Computed values

BEEF-vdW run on (110) Al₃Co₂Rh surface (#123), 8.2-Å-thick slab (remark: doubtful) finished: work function = 5.04 eV
DFT (PBEsol) run on Zr3TaWC5 (Cm), neutral Ta-on-Zr antisite (site 3 of 3), 30-atom cell finished: D(E) averaged from about 0.4 eV below to about 0.4 eV above EF = 0.276 states/eV per atom
revTPSS run on MgO₆Si₂Sn, neutral Mg-on-Si antisite defect (MgSi) in a sheet, supercell size: 30 atoms (remark: doubtful) finished: electron affinity χ = 4.09 eV
DFT (PBEsol) run on 211 MAX phase AlCTa₂, neutral interstitial H (Hᵢ), supercell size: 32 atoms finished: D(E) averaged from about 0.4 eV below to about 0.4 eV above EF = 0.315 states/eV per atom
PET-OMAD-S (machine-learned potential) run on W2Mo4AlGa (Pmmm) finished: ΔHf = -0.14 eV/atom
HISS run on MoTlOI4 (P1) (remark: not the ground state; doubtful) finished: calculated widest band gap in the vicinity of the Fermi level = 1.332 eV, calculated energy separation between the highest filled and lowest empty states = 1.332 eV
HSE12s run on ScAgGa (P-6m2), Pd substituting for Ag, 16.7% Pd finished: D(E) averaged from about 0.4 eV below to about 0.4 eV above EF = 0.441 states/eV per atom
DFT (r2SCAN) run on Ge₅SeSnTe₅ (#1), Au on the Ge site (AuGe) (site 4 of 5), site fraction 1/10 (remark: doubtful: it includes the strain energy of another functional's geometry) finished: energy of substitution = 0.45 eV
DFT (r2SCAN) run on Pd₃Si₄Y₂Zn (#115), Au on the Pd site (AuPd) (4-fold site), site fraction 1/12 finished: energy of substitution = 0.74 eV
DFT (PBEsol) run on (111) Br₆Rb₂W surface (#225), 17.9-Å-thick slab finished: work function = 4.17 eV
DFT (r2SCAN) run on Ta2NbCN2 (Cm), neutral N vacancy (next to 4 Nb and 2 Ta), 36-atom cell finished: avg. 1NN radial relaxation around the defect (+ outward, − inward) = 0.034 Å, maximum host-atom displacement = 0.052 Å
hybrid DFT (HSE06) run on Mg₂Nb₂O₇ (#12) finished: shortest interatomic distance = 1.813 Å
DFT (r2SCAN) run on body-centered cubic gold finished: length of lattice vector a = 3.278 Å
rVV10 run on indium(III) sulfide (In₂S₃) (#36), 2D slab, 2-layer finished: valence band maximum below the vacuum level = 6.68 eV
hybrid DFT (HSE06) run on ordered BaAg₂Sb₀.₅As₁.₅ (#115), neutral Ag vacancy (VAg) (site 3 of 3), vs. pure elements, 30 atoms/cell (remark: doubtful: it includes the strain energy of another functional's geometry) finished: formation enthalpy = 0.50 eV
DFT (PBEsol) run on LaMg₄Sr₃ (#123) finished: D(E) averaged from about 0.4 eV below to about 0.4 eV above EF = 0.949 states/eV per atom
DFT (r2SCAN) run on Co2AuTe4 (I41/amd), neutral O interstitial, 28-atom cell, from the pure elements finished: formation enthalpy = -0.48 eV
DFT-LDA run on (110) MoPt surface (#51), 8.1-Å-thick slab finished: D(E) averaged from about 0.2 eV below to about 0.2 eV above EF = 0.978 states/eV per atom
HSE12 run on ordered GeSe₀.₁₂₅S₀.₃₇₅Te₀.₅, 2D slab finished: calculated bandgap = 1.11 eV
HSEsol run on CdNa₂Se₄Si (#121) finished: calculated bandgap = 2.81 eV
DFT (r2SCAN) run on half-Heusler GePtTi, vanadium on the Ti site, site fraction 1/8 finished: length of lattice vector a = 5.942 Å, doped-site bond distance d_avg, averaged over the 4 nearest neighbours = 2.567 Å, relative variation of the volume per atom = -0.243 %
hybrid DFT (HSE06) run on (010) BiFO₃S surface (#11), 10.6-Å-thick slab (remark: doubtful: it includes the strain energy of another functional's geometry) finished: specific surface energy = 0.27 J/m^2
PET-OMat-S (machine-learned potential) run on AlCuSeTe (#24) finished: GH = 24.70 GPa, E_VRH = 64.47 GPa, ν (Hill average) = 0.305, longitudinal sound velocity vl (polycrystalline) = 4.228 km/s, transverse acoustic velocity vT in polycrystalline form = 2.239 km/s, θD from elastic constants = 254.7 K
MGGAC run on (110) AuLa₂Ni₂ surface (#65), 11.3-Å-thick slab finished: D(E) averaged from about 0.2 eV below to about 0.2 eV above EF = 0.807 states/eV per atom
DFT (PBEsol) run on Au₄InSrZn (#119), neutral Au-on-In antisite defect (AuIn), vs. pure elements, 28 atoms/cell finished: formation enthalpy = 0.23 eV
r2SCAN+D3(BJ) run on BeTe₂Zn (#115), neutral Be vacancy (VBe), supercell size: 32 atoms (remark: doubtful: the moment doesn't fit the electron count, so bands are partly filled on this k-mesh) finished: total spin magnetic moment of the cell = 0.889 μB, maximum local spin moment = 0.072 μB
DFT (PBEsol) run on Y2HfN3 (P-3m1), (11-20) surface, 10.0 Å film finished: work function = 2.64 eV
DFT (r2SCAN) run on AlCuIrTi (#216), neutral Cu-on-Al antisite defect (CuAl), vs. pure elements, 32 atoms/cell finished: formation enthalpy = 1.65 eV
DFT (PBEsol) run on (010) La₂N₄W surface (#70), 8.0-Å-thick slab finished: specific surface energy = 1.43 J/m^2
DFT (PBEsol) run on Bi₃Y₄ (#220), neutral native Bi interstitial (Biᵢ), supercell size: 28 atoms finished: D(E) averaged from about 0.4 eV below to about 0.4 eV above EF = 0.795 states/eV per atom
r2SCAN+D3(BJ)-ATM run on Zr2O (P42/mnm), (001) surface, 8.1 Å film finished: D(E) averaged from about 0.2 eV below to about 0.2 eV above EF = 0.831 states/eV per atom
HSEsol run on SnW₃ (#223) finished: D(E) averaged from about 0.4 eV below to about 0.4 eV above EF = 0.413 states/eV per atom